Formula & Space group & System & Method & Remark & γ_surf [J m⁻²] \\
\hline
Au4Pd3Y & I4/mmm, no. 139 & (100) face, 10.2 Å film & GGA-PBEsol & - & 1.4 \\
Cu2SiS2Se & Imm2 & (010) surface, 5.5 Å film & GGA-PBEsol & - & 0.4 \\
NiY5Se4 & I4/m, no. 87 & (100) face, 8.9 Å film & r²SCAN+rVV10 & - & 1.2 \\
LaScCu4 & P6/mmm & (10-10) surface, 14.6 Å film & r²SCAN+rVV10 & - & 1.6 \\
AlCo3Si5 & C2/c, no. 15 & (110) face, 9.7 Å film & HSE & doubtful: it includes the strain energy of another functional's geometry & 2.3 \\
TiAlSiN & P63mc, no. 186 & (10-10) face, 4.9 Å film & LDA & doubtful: it includes the strain energy of another functional's geometry & 1.5 \\
GaInB2As4 & P1, no. 1 & (010) face, 9.2 Å film & HSE & - & 0.5 \\
Pd2LaGeSb & P4/nmm, no. 129 & (110) face, 6.7 Å film & HSE12 & doubtful: it includes the strain energy of another functional's geometry & 1.2 \\
Ni2Ti6N & C2/m, no. 12 & (110) face, 11.4 Å film & HISS & doubtful: it includes the strain energy of another functional's geometry & 2.5 \\
CuCoRhIr & P3m1, no. 156 & (11-20) face, 4.0 Å film & GGA-PBEsol & - & 2.7 \\
MnPtF6 & R-3 & (10-10) surface, 7.6 Å film & r²SCAN & not the ground state & 0.7 \\
Pd2Y3 & P4/mbm, no. 127 & (100) face, 7.7 Å film & SevenNet-l3i5 (machine-learned potential) & - & 0.7 \\
Cu2Sn3 & P63/mmc & (0001) surface, 6.3 Å film & LDA & doubtful: it includes the strain energy of another functional's geometry & 0.9 \\
Ni3Sn-type Pt3U & - & (0001) face, 5.0 Å film & mBEEF & doubtful: it includes the strain energy of another functional's geometry & 1.3 \\
YAgAl & P-6m2 & (11-20) surface, 4.6 Å film & r²SCAN & doubtful: the cells may differ in a second way, such as a distortion that only some of them made, so their differences needn't come from the stated change & 1.4 \\
Ca6Ba & R-3, no. 148 & (10-10) face, 4.7 Å film & PET-MAD-S 1.6 (machine-learned potential) & - & 0.5 \\
InGa4As4Sb & Imm2 & (100) surface, 6.2 Å film & GGA-PBEsol & - & 0.7 \\
La2NSeF & C2/m, no. 12 & (110) face, 11.4 Å film & r²SCAN+SOC & doubtful: it includes the strain energy of another functional's geometry & 0.9 \\
CuAg2Co2 & R3m, no. 160 & (11-20) face, 5.3 Å film & r²SCAN & - & 1.3 \\
Ni3Pd3Ge2Si & P-62m, no. 189 & (10-10) face, 16.1 Å film & GGA-PBEsol & - & 1.7 \\
Ru4PdSi5 & P4/mmm & (110) surface, 8.3 Å film & GGA-PBEsol & - & 1.6 \\
HfPd2Cu & Pmmn & (100) surface, 6.8 Å film & PET-OMAD-S (machine-learned potential) & - & 1.7 \\
WNi3Zn2 & P4/mmm & (101) surface, 10.3 Å film & GGA-PBEsol & - & 2.5 \\
Co2BaGe2 & I4/mmm, no. 139 & (100) face, 9.9 Å film & GGA-PBEsol & - & 1.4 \\